Computed values

Formula; Space group; Functional; Result
La₃NiSi₃; C2/m; DFT-r2SCAN; "shortest Ni–Si distance 2.37 Å; first-neighbor distance r(Si–Si) 2.46 Å; shortest La–Si distance 3.02 Å"
Ge₃PdY₃; C2/m; DFT-r2SCAN; "mean atoms-in-molecules (AIM) basin volume for Y 16.5 Å³; mean atoms-in-molecules (AIM) basin volume for Pd 22.0 Å³; mean atoms-in-molecules (AIM) basin volume for Ge 26.1 Å³"
Hf₈Ni₂₁; P1̄; DFT-r2SCAN; "mean atoms-in-molecules (AIM) basin volume for Hf 12.7 Å³; mean atoms-in-molecules (AIM) basin volume for Ni 13.1 Å³"
Cl₆CoRbSb; P312; r2SCAN+U+rVV10; "shortest Co–Cl distance 2.46 Å; shortest Sb–Cl distance 2.66 Å; shortest Rb–Cl distance 3.23 Å"
Y3Ag2Al3; Cmcm; DFT-r2SCAN; heat of formation -0.4 eV/atom
AlCoCuNb; F4̄3m; DFT-r2SCAN; "plasma energy ħω_p 0.70 eV; Fermi velocity vF (rms) 1.70 ×10⁵ m/s; bulk resistivity × electron mean free path 194 ×10⁻¹⁶ Ω m²"
CuGa₃Ti₂; Fmmm; DFT-r2SCAN; "copper electric field gradient (Vzz) -0.13 ×10²¹ V/m²; EFG asymmetry parameter η at the Cu site 0.98; Cu NQCC (absolute value) 0.718 MHz; Cu NQR frequency ν_NQR (highest line) 0.413 MHz"
Ca2PdGa6; C2/m; DFT-r2SCAN; "Pd NQCC (absolute value) 27.2 MHz; Pd NQR frequency ν_NQR (highest line) 7.99 MHz"
Rb4MnBr6; R-3c; r2SCAN+U+rVV10; "Br NQCC (absolute value) 84.7 MHz; Br NQR frequency ν_NQR (highest line) 42.7 MHz"
GaNi₂Sc₂; C2/c; DFT-r2SCAN; incompressibility 117 GPa
K3Li2NbF9; P-3m1; r2SCAN shifted to the HSE06 gap; "long-wavelength refractive index 1.48; high-frequency dielectric constant ε∞ 2.18; index of refraction at 589 nm 1.49; Δn(λ → ∞) 0.005; birefringence value (Δn) at λ = 589 nm 0.009; photon energy at which the direct absorption coefficient reaches 1 μm⁻¹ 2.34 eV"
AlBaGa₂Zn; I4̄m2; DFT-r2SCAN; "elastic constant C11 104 GPa; elastic constant C12 21.4 GPa; elastic constant C13 40.9 GPa; elastic constant C33 86.2 GPa; elastic constant C44 52.6 GPa; elastic constant C66 37.2 GPa"